DFT results

When V3C4 (space group Immm) is calculated with r2SCAN meta-GGA (remark: without LO-TO splitting), the highest Γ-point phonon frequency is 1018 cm-1. We ran rev-vdW-DF2 on Ba2LaPdO6 (space group Fm-3m) and found that its electronic DOS in a window of about ±0.2 eV centered on the Fermi energy is 0.896 states/eV per atom. When BeS (space group P-3m1) is calculated with r²SCAN+D3(BJ), the E_form is -1.13 eV per atom. As measured, BeS (F-43m) has a formation enthalpy of -56.1 kcal/mol (298 K). When AgLa2Y (space group P4/mmm) is calculated with HSE06 hybrid DFT, the atomic volume is 31.7 A^3/atom. When Y2TeSe (space group R3m) (+0.75% [11-20] uniaxial strain) is calculated with BEEF-vdW, the electronic DOS in a window of about ±0.2 eV centered on the Fermi energy is 0.214 states/eV per atom, the ΔE vs. the undeformed cell is 0.322 meV atom⁻¹ and the uniaxial stress (+ tensile, − compressive) is 0.552 GPa. When InAlGa2TeSe3 (space group Cm) is calculated with PET-OMat-S+D3(BJ) (machine-learned potential), the E_form is -0.47 eV per atom. We ran DFT (PBEsol) on Rb2NaMgF6 (space group Fm-3m) and found that its polycrystalline longitudinal sound velocity is 4.260 km s⁻¹, its speed of sound (shear waves, polycrystal) is 2.316 km s⁻¹ and its elastic Debye temperature θ_D is 310.3 K. We ran HSE06 hybrid DFT on SrBaNH (space group R3m) and found that its atomic volume is 21.8 A^3/atom. We ran HSE06 hybrid DFT on GeSi2C3 (space group Cm) ((001)-plane biaxial strain: +2%) and found that its calculated E_gap is 1.33 eV. When Ga3Al2PAs4 (space group R3m) (-2.4% [11-20] uniaxial strain) is calculated with HSE06 hybrid DFT, the unit-cell parameter a is 3.985 Å, the lattice constant c is 49.04 Å, the mass per unit volume is 4.457 g/cm^3, the mean nearest-neighbour (NN) spacing is 2.414 Å, the min. Al–1NN distance is 2.429 Å and the distance from aluminum to the furthest atom in its first coordination sphere is 2.460 Å. When periclase (MgO) (+2.25% [111] uniaxial strain) is calculated with r2SCAN meta-GGA, the calculated E_gap is 5.48 eV. Experiment gives unstrained MgO (magnesia, Fm-3m) a band gap of 7.8 eV. We ran DFT (PBEsol) on pyrite-type MgO2 ((001)-plane biaxial strain: -1%) and found that its total (electronic + ionic) dielectric constant is 6.4.